Q: What does EAM (force field) give for a (100)-oriented Fe2Pt2Ni3 surface (C2/m) (slab thickness = 8.1 Å)?
A: The E_surf is 2.47 J m-2.